Simulation summary

AlTaO4 in Pnc2 by r2SCAN shifted to the HSE06 gap => refractive index extrapolated to infinite wavelength 2.04, electronic dielectric constant 4.15, refractive index at 589 nm 2.08, birefringence in the long-wavelength limit 0.109, Δn at 589 nm 0.119, Abbe number 39
Y10Sn3Te3 in P-62m by r²SCAN => dNN(Y–Te) 3.06 angstrom, dNN(Y–Sn) 3.07 angstrom, shortest Y–Y distance 3.16 angstrom
Cs2CeW3O12 in R-3m by r2SCAN shifted to the HSE06 gap => refractive index at 589 nm (E ⊥ c) 2.21, index of refraction along c at a wavelength of 589 nm 2.32
Rb2FeBr4 in P-1 by r2SCAN+U+rVV10 => Vzz at the Fe nucleus 19.4 ×10²¹ V/m², iron electric field gradient (EFG) asymmetry parameter 0.04
ScCr2GeS6 in R3 by r²SCAN => local magnetic moment on Ge -0.10 μ_B
CsBaCoF6 in Imma by r2SCAN+U => Vzz at the Cs nucleus -9.32 ×10²¹ V/m², cesium electric field gradient (EFG) asymmetry parameter 0.90, Cs NQCC (absolute value) 0.773 MHz, highest Cs NQR frequency 0.151 MHz, Vzz at the Ba nucleus -10.0 ×10²¹ V/m², barium electric field gradient (EFG) asymmetry parameter 0.80
Co8RuS8 in Fm-3m by r²SCAN => average net Bader charge per Co atom 0.53 e, average net Bader charge per Ru atom 0.65 e, average net Bader charge per S atom -0.61 e
La2Ag3In in Fmmm by r²SCAN => formation energy -0.38 eV per atom
ordered Cs0.625K0.375Cl in R-3m by r2SCAN+SOC => r2SCAN-calculated gap including spin-orbit effects 5.39 eV
KYbSiS4 in P21 by r²SCAN => single-crystal elastic constant C44 9.1 GPa, single-crystal elastic constant C55 12.3 GPa, single-crystal elastic constant C66 18.8 GPa, single-crystal elastic constant C15 -8.4 GPa, single-crystal elastic constant C25 -0.7 GPa, single-crystal elastic constant C35 -0.7 GPa
Y6PtI10 in P-1 by r2SCAN+rVV10 => electron m* at 11° relative to [1−1−1] 0.60 mₑ, electron m* at 13° relative to [01−1] 0.62 mₑ, electron effective mass at 23° from the normal to the bc plane 2.0 mₑ
BaSrSeF2 in P4mm by r2SCAN+rVV10 => hole effective mass mh* in the (001) plane 0.86 mₑ
Ba3In2Sn9 in Immm by r²SCAN => number of electrons in occupied 5p states per Ba atom 6.0, barium 5p band centre (filled states only, Fermi level at zero) -14.42 eV, number of electrons in occupied 5s states per In atom 1.5, indium 5s band centre (filled states only, Fermi level at zero) -4.82 eV, number of electrons in occupied 5p states per In atom 1.9, indium 5p band centre (filled states only, Fermi level at zero) -3.60 eV
ScSnO2F in P4mm by r²SCAN => n-type DOS effective mass 0.38 mₑ, NC (300 K) 5.8e+18 cm⁻³, energy difference between the first and second conduction bands 1.26 eV, hole effective mass mh* 1.5 mₑ, DOS effective mass m*_DOS (holes) 3.4 mₑ, valence-band effective DOS at 300 K 1.6e+20 cm⁻³
Ca3SeS2 in P-3m1 by r²SCAN => band-gap shift per unit pressure -41.6 meV/GPa, calculated slope of Eg versus the natural logarithm of volume 2.41 eV, calculated dE_g^dir/d ln V 1.47 eV, bulk modulus B 58.0 GPa
CaSc2S4 in Pnma by r²SCAN => n-type DOS effective mass 0.83 mₑ, NC (300 K) 1.9e+19 cm⁻³, energy difference between the first and second conduction bands 0.17 eV, hole effective mass mh* 0.80 mₑ, DOS effective mass m*_DOS (holes) 1.3 mₑ, valence-band effective DOS at 300 K 3.6e+19 cm⁻³